BEEF-vdW predicts that intermetallic Mn$_{3}$Pd$_{5}$ [P4/mmm, tetragonal] (ferromagnetic configuration) has a calculated E$_{gap}$ of 0.00 eV.
DFT-HSE06 gives intermetallic IrPtAg$_{2}$Al$_{4}$ [P4mm, tetragonal] (+3% uniaxial strain parallel to [100]) an electronic DOS in a window of about ±0.2 eV centered on the Fermi energy of 0.236 states/eV per atom, an E$_{strained}$ − E$_{unstrained}$ of 5.549 meV atom⁻¹ and a σ (uniaxial, tension positive) of 3.138 GPa.
DFT-HSE06 predicts that intermetallic Nb$_{3}$Mo$_{5}$ [Imm2, orthorhombic] has a formation energy of -0.12 eV/atom.
MS-PBEl predicts that manganese arsenide (Mn$_{3}$As) [Pm$\bar{3}$n, cubic] (remark: doubtful) has a formation energy of 0.03 eV/atom.
DFT-PBEsol gives nickel palladium germanide (Ni$_{2}$Pd$_{4}$Ge$_{3}$) [Amm2, orthorhombic] a volume per atom of 13.8 Å³/atom.
DFT-HSE06 gives Mo16AgAu [C2/m] an electronic DOS in a window of about ±0.4 eV centered on the Fermi energy of 0.658 states/eV per atom.
DSH gives CO$_{2}$ [P4$_{2}$/mnm, tetragonal] (remark: doubtful: the result may have an error that comes from the set-up or the analysis) a median photon energy of the optical transitions of 15.79 eV.
PBE0-1/3 predicts that sodium terbium sulfide (NaTbS$_{2}$) [R$\bar{3}$m, rhombohedral] has a calculated E$_{gap}$ of 4.33 eV.
DFT-r2SCAN gives InB$_{5}$P$_{3}$As$_{3}$ [Cm, monoclinic] a formation energy of -0.07 eV/atom.
PET-OMat-S (machine-learned potential) gives platinum palladium silicide (Pt$_{2}$PdSi$_{2}$) [P4/mbm, tetragonal] a compression modulus of 185 GPa.
DFT (LDA) predicts that CuInCr4Se8 [F-43m] (spins parallel) has an electronic DOS in a window of about ±0.4 eV centered on the Fermi energy of 0.293 states/eV per atom, a spin polarization around the Fermi energy of 71.36 % and a highest spin moment of any atom of 2.727 Bohr magnetons.
vdW-DF-cx predicts that Fe5Ge2 [C2/m] (spins ferromagnetic) has an electronic DOS in a window of about ±0.2 eV centered on the Fermi energy of 0.856 states/eV per atom, a spin polarization around the Fermi energy of -48.79 % and a highest spin moment of any atom of 2.342 Bohr magnetons.